Calculated properties

Mg3GeTe4 (I-42m) was studied in SevenNet-0 (machine-learned potential), where its Hill shear modulus equals 8.07 GPa, its aggregate Young's modulus Y (VRH) equals 22.61 GPa, its C11 equals 47.02 GPa, its C12 equals 32.96 GPa, its C13 equals 33.33 GPa and its C33 equals 47.49 GPa. Within DFT (PBEsol), pyrite-type ruthenium disulfide is found to have a Hill shear modulus of 132.5 GPa, an aggregate Young's modulus Y (VRH) of 324.8 GPa, a C11 of 448.6 GPa, a C12 of 71.68 GPa and a C44 of 104.3 GPa.